{"compound": "monoclinic silver bismuth tin selenide AgBiSnSe₃", "space_group": "No. 11", "method": "HSE", "theoretical VBM–CBM gap [eV]": 1.25}
{"compound": "orthorhombic barium gold americium selenide BaAuAmSe₃", "space_group": "No. 63", "method": "HSE", "theoretical VBM–CBM gap [eV]": 0.53}
{"compound": "rhombohedral calcium rhodium oxide CaRh₄O₈", "space_group": "No. 166", "method": "HSE", "theoretical VBM–CBM gap [eV]": 0.00}
{"compound": "La2AuScTe5", "space_group": "Cmc21", "method": "HSE", "theoretical VBM–CBM gap [eV]": 0.45}